Computed values

* AlTaO4 in Cmcm: DFT-PBEsol polycrystalline shear modulus in the Voigt-Reuss-Hill approximation 49.78 GPa, E$_{Hill}$ 127.6 GPa, Poisson's ratio (Voigt–Reuss–Hill average) 0.282, polycrystalline longitudinal elastic wave velocity v$_{l}$ 5.086 km/s, speed of sound (shear waves, polycrystal) 2.802 km/s
* Pd$_{3}$PtGe$_{2}$Si$_{2}$ in P4mm, tetragonal: PET-OMat-S (machine-learned potential) polycrystalline shear modulus in the Voigt-Reuss-Hill approximation 38.67 GPa, E$_{Hill}$ 106.0 GPa, elastic constant C$_{11}$ 150.0 GPa, elastic constant C$_{12}$ 133.2 GPa, elastic constant C$_{13}$ 112.3 GPa, elastic constant C$_{33}$ 221.2 GPa